polar Pca2₁ phase of Hf0.5Zr0.5O2 with 3.12 cat.% Al and 3.12 cat.% P, σ = 0, Hf15Zr15AlPO64 SQS (one configuration), monodomain, direction 1 = longest axis, direction 3 = +P defined from the fluorite structure by LDA (remark: not checked against measurements) -> elastic constant C11 356 GPa, elastic constant C22 381 GPa, elastic constant C33 388 GPa, elastic constant C23 136 GPa, elastic constant C13 128 GPa, elastic constant C12 143 GPa
Pca2₁ Hf0.25Zr0.75O2 with 6.25% Mg on cation sites, compensated by vacancies on 3.12% of O sites, σ = 0, Zr23Hf7Mg2O62 SQS (one configuration), monodomain, direction 1 = longest axis, direction 3 = +P defined from the fluorite structure by r²SCAN (remark: not checked against measurements) -> elastic constant C11 333 GPa, elastic constant C22 377 GPa, elastic constant C33 386 GPa, elastic constant C23 128 GPa, elastic constant C13 100 GPa, elastic constant C12 131 GPa